Computed values

We ran rVV10 on a 2D sheet of Hf3S2SeTe3 (space group No. 146) (thickness of 2 layers) and found that its energy of cleavage is 0.40 J m⁻².
We ran GGA-PBEsol on Nb5Cr (space group Cmmm) and found that its ΔH_f is 0.06 eV/atom.
We ran HSE on Cl substituting for Te in Sc2AsTe (space group No. 166) (1 in every 7 substituted) (remark: doubtful: it includes the strain energy of another functional's geometry) and found that its ΔE_sub is 0.19 eV.
When a neutral Zr vacancy in Tl2ZrSe3 (space group P21/m) (24-atom cell) is calculated with HSE, the mean outward relaxation of the nearest neighbours around the defect is 0.335 angstrom and the maximum host-atom displacement is 1.168 angstrom.
When Ba3Pd3Cu (space group No. 12) is calculated with SOGGA (remark: doubtful: it includes the strain energy of another functional's geometry), the ΔH_f is -0.32 eV/atom.
When Au5Cu7 (space group No. 12) is calculated with r²SCAN, the unit-cell edge length a is 11.57 angstrom, the b lattice parameter is 3.779 angstrom and the c lattice constant is 8.625 angstrom.
When SrPtAuAl5(100) surface (space group No. 44) (8.2 Å slab) is calculated with r²SCAN+D3(BJ)-ATM, the surface energy σ is 1.39 J m⁻².
We ran HSE06+D3(BJ) on I substituting for Se (site 2 of 3) in ordered In0.25Ga0.75Te0.25Se0.75 (space group No. 156) (1 in every 12 substituted) (remark: doubtful: it includes the strain energy of another functional's geometry) and found that its ΔE_sub is 1.36 eV.
When Ag substituting for Au (next to 8 Au and 4 Mo) in MoNiAu2 (space group No. 99) (1 in every 16 substituted) is calculated with HSE (remark: doubtful: the cells may differ in a second way, such as a distortion that only some of them made, so their differences needn't come from the stated change), the mean density of states in a window of roughly ±0.4 eV centred on E_F is 0.449 states/eV per atom.
We ran r²SCAN on K3Na3Cd3Sn2PbS12 (space group No. 5) and found that its calculated bandgap is 1.98 eV.
When Ir3Co(11-20) surface (space group No. 166) (4.0 Å slab) is calculated with MACE-MPA-0 (machine-learned potential), the surface energy σ is 2.72 J m⁻².
We ran r²SCAN+D3(BJ)-ATM on a neutral Sb antisite on the S site (next to 1 Cu and 1 S) in Rb2Ba3Cu2Sb2S10 (space group No. 12) (supercell size: 38 atoms, reference: pure elements) (remark: doubtful: it includes the strain energy of another functional's geometry) and found that its ΔE_f is 1.85 eV.